Calculated properties

## defect chalcopyrite CdIn2Te4 (I-4)
B3LYP results
unit-cell parameter a: 6.530 Å
c-axis length: 12.842 Å
experiment: a = 6.205, c = 12.4 Å (thiogallate)

## zinc-blende ZnSe (F-43m)
r²SCAN results
clamped-ion dielectric permittivity ε(∞): 6.31
experiment: electronic permittivity 5.75 (286 K)